DFT results

- an adlayer of chd on Ir(100), 1.19 nm² cell, chd: 1,3-cyclohexadiene: rev-vdW-DF2 (remark: not checked against measurements) mean adsorption energy (per adsorbate, negative for favorable adsorption) at a surface density of 0.8 nm⁻² -2.98 eV, mean adsorption energy (per adsorbate, negative for favorable adsorption) at a surface density of 1.7 nm⁻² -2.96 eV, mean adsorption energy (per adsorbate, negative for favorable adsorption) at a surface density of 2.5 nm⁻² -2.50 eV, mean adsorption energy (per adsorbate, negative for favorable adsorption) at a surface density of 3.4 nm⁻² -2.29 eV
- NO adlayer on Al-terminated NiAl(100), 1.0 nm² cell: rev-vdW-DF2 (remark: not checked against measurements) mean adsorption energy (per adsorbate, negative for favorable adsorption) at a surface density of 1.0 nm⁻² -3.98 eV, mean adsorption energy (per adsorbate, negative for favorable adsorption) at a surface density of 3.0 nm⁻² -3.86 eV, mean adsorption energy (per adsorbate, negative for favorable adsorption) at a surface density of 6.0 nm⁻² -3.79 eV
- an adlayer of NO on Al/Ru-terminated RuAl(110), 1.01 nm² cell: optB88-vdW//rev-vdW-DF2 (remark: not checked against measurements) mean adsorption energy (per adsorbate, negative for favorable adsorption) at a surface density of 1.0 nm⁻² -2.78 eV, mean adsorption energy (per adsorbate, negative for favorable adsorption) at a surface density of 3.9 nm⁻² -2.91 eV, mean adsorption energy (per adsorbate, negative for favorable adsorption) at a surface density of 5.9 nm⁻² -2.88 eV, mean adsorption energy (per adsorbate, negative for favorable adsorption) at a surface density of 7.9 nm⁻² -2.85 eV, mean adsorption energy (per adsorbate, negative for favorable adsorption) at a surface density of 8.9 nm⁻² -2.62 eV, mean adsorption energy (per adsorbate, negative for favorable adsorption) at a surface density of 11.8 nm⁻² -2.16 eV
- NO adlayer/Al-terminated D0₂₃-ZrAl3(110), 1.47 nm² cell: optB88-vdW//rev-vdW-DF2 (remark: not checked against measurements; the surface itself rearranges; at best metastable in rev-vdW-DF2; lies above a mixture of thinner and denser layers in rev-vdW-DF2) mean adsorption energy (per adsorbate, negative for favorable adsorption) at a surface density of 6.8 nm⁻² -2.71 eV